Calculated properties

An In atom (bonded to 5 O; to 6 O without the defect; 2.30 Å from the defect) at an O vacancy (charge 0; the missing O was bonded to 3 In; nearest metals In at 1.8 Å, In at 2.3 Å, In at 2.3 Å, Ga at 3.6 Å and Zn at 3.6 Å) in underdense amorphous InGaZnO4 of density 5.53 g/cm³ was studied in DFT-r2SCAN (remark: such values missed their lab check, which had only other elements; a learned potential made the glass), where its indium-115 quadrupolar coupling C_Q equals -239 MHz and its asymmetry parameter of the nuclear quadrupole interaction equals 0.45.